{"compound": "FrRbBr₂", "space_group": "R3̄m", "method": "r2SCAN+rVV10", "energy separation ΔE to the next valence band [eV]": 0.00}
{"compound": "Tl2LaYS4", "space_group": "P2/m", "method": "r2SCAN+rVV10", "energy separation ΔE to the next valence band [eV]": 0.60}
{"compound": "Rb₅NbS₄Cl₂", "space_group": "Amm2", "method": "r2SCAN+rVV10", "energy separation ΔE to the next valence band [eV]": 0.07}
{"compound": "C₁₉H₁₅N₃O₂", "space_group": "P1̄", "method": "r2SCAN+rVV10", "energy separation ΔE to the next valence band [eV]": 0.06}
{"compound": "KLi4NbO5", "space_group": "P-1", "method": "r2SCAN", "energy separation ΔE to the next valence band [eV]": 0.03}
{"compound": "Cs₂SrThO₄", "space_group": "P2/m", "method": "r2SCAN", "energy separation ΔE to the next valence band [eV]": 0.29}
{"compound": "Na₃Tm₂ScTe₆", "space_group": "C2/m", "method": "r2SCAN+rVV10", "energy separation ΔE to the next valence band [eV]": 0.00}
{"compound": "RbKP3", "space_group": "Fmmm", "method": "r2SCAN+rVV10", "energy separation ΔE to the next valence band [eV]": 0.79}
{"compound": "In₅As₃S₃", "space_group": "Pmm2", "method": "r2SCAN+rVV10", "energy separation ΔE to the next valence band [eV]": 0.18}
{"compound": "YNb₂O₅N", "space_group": "P1", "method": "r2SCAN", "energy separation ΔE to the next valence band [eV]": 0.01}
{"compound": "Tl₃Tb₂HoSe₆", "space_group": "C2/m", "method": "r2SCAN+rVV10", "energy separation ΔE to the next valence band [eV]": 1.01}
{"compound": "HfF₄", "space_group": "P2₁/c", "method": "r2SCAN", "energy separation ΔE to the next valence band [eV]": 0.00}
{"compound": "CaTaAsO6", "space_group": "P-31c", "method": "r2SCAN", "energy separation ΔE to the next valence band [eV]": 0.00}
{"compound": "LiIn(CO3)2", "space_group": "R-3", "method": "r2SCAN", "energy separation ΔE to the next valence band [eV]": 0.01}
{"compound": "RbDy₂Cl₇", "space_group": "Pnma", "method": "r2SCAN+rVV10", "energy separation ΔE to the next valence band [eV]": 0.00}
{"compound": "Ga2RuBr8", "space_group": "C2/m", "method": "r2SCAN+rVV10", "energy separation ΔE to the next valence band [eV]": 0.00}
{"compound": "ICl₂", "space_group": "P1", "method": "r2SCAN+rVV10", "energy separation ΔE to the next valence band [eV]": 0.09}
{"compound": "Na₂TlTaO₄", "space_group": "I4̄2m", "method": "r2SCAN", "energy separation ΔE to the next valence band [eV]": 0.76}
{"compound": "NaZnGaBr₄", "space_group": "P2₁/m", "method": "r2SCAN+rVV10", "energy separation ΔE to the next valence band [eV]": 0.02}
{"compound": "C₂₄H₁₈N₄O₆PdS₂", "space_group": "P1̄", "method": "r2SCAN+rVV10", "energy separation ΔE to the next valence band [eV]": 0.19}
{"compound": "PmYCl₃", "space_group": "C2/m", "method": "r2SCAN+rVV10", "energy separation ΔE to the next valence band [eV]": 0.17}
{"compound": "C₃₂H₃₀N₄O₄", "space_group": "P1̄", "method": "r2SCAN+rVV10", "energy separation ΔE to the next valence band [eV]": 0.33}
{"compound": "RbLuBeSe₃", "space_group": "Cmcm", "method": "r2SCAN+rVV10", "energy separation ΔE to the next valence band [eV]": 0.05}
{"compound": "ZnSnAsP", "space_group": "R3m", "method": "r2SCAN", "energy separation ΔE to the next valence band [eV]": 0.00}